{"compound": "Nb2Mn3Ir", "space_group": "C2/m", "method": "DFT-r2SCAN", "net magnetization [Bohr magnetons per atom]": 0.0}
{"compound": "CuZn2WO6", "space_group": "P1", "method": "DFT-r2SCAN", "net magnetization [Bohr magnetons per atom]": 0.0}
{"compound": "VPd4Pt3", "space_group": "Pmmn", "method": "DFT-r2SCAN", "net magnetization [Bohr magnetons per atom]": 0.0}
{"compound": "Sc2MgMo", "space_group": "Pmmm", "method": "DFT-r2SCAN", "net magnetization [Bohr magnetons per atom]": 0.0}
{"compound": "VCuZn6", "space_group": "P4/mmm", "method": "DFT-r2SCAN", "net magnetization [Bohr magnetons per atom]": 0.0}
{"compound": "Cs2CuF5", "space_group": "P4/mmm", "method": "DFT-r2SCAN", "net magnetization [Bohr magnetons per atom]": 0.0}
{"compound": "AgCu7F12", "space_group": "Im-3", "method": "DFT-r2SCAN", "net magnetization [Bohr magnetons per atom]": 0.2}
{"compound": "LaY2Sb", "space_group": "Cmcm", "method": "r²SCAN+rVV10", "net magnetization [Bohr magnetons per atom]": 0.5}
{"compound": "Na3Mn3VSe8", "space_group": "R-3m", "method": "DFT-r2SCAN", "net magnetization [Bohr magnetons per atom]": 0.9}
{"compound": "MgVRhIr", "space_group": "P4mm", "method": "DFT-r2SCAN", "net magnetization [Bohr magnetons per atom]": 0.2}
{"compound": "Ti4NbMn5", "space_group": "P4/mmm", "method": "DFT-r2SCAN", "net magnetization [Bohr magnetons per atom]": 0.4}
{"compound": "BaAg2MnS4", "space_group": "I222", "method": "DFT-r2SCAN", "net magnetization [Bohr magnetons per atom]": 0.4}